Calculated properties

At the DFT-PBEsol level, the band of the antisymmetric B-H stretch of BH3 bonded to Si (2 modes per cell) at the reacting site after the step B2H6(g) → BH3* + BH3(g) (at an adatom and the nearest rest atom (bare Si and bare Si)) on clean Si(111)-2×2 with adatoms (1.5 nm² supercell) (remark: the product may have lower forms) shows an intensity-weighted centroid of the harmonic frequencies of 2409 cm-1.
According to rev-vdW-DF2, the band of the C-C stretch of CH3 bonded to C (mixed with the wag of CH2 bonded to C and Si; one mode per cell) at the reacting site after the step O-H* + Si(nPr)Cl3 → O-Si(nPr)Cl2* + HCl on amorphous SiO2 with 4.1 OH per nm² (1.5 nm² cell) (remark: such values missed their lab check in r2SCAN+rVV10; one small patch, and a learned potential made the glass; the product may have lower forms) has a harmonic normal-mode frequency of 1021 cm-1.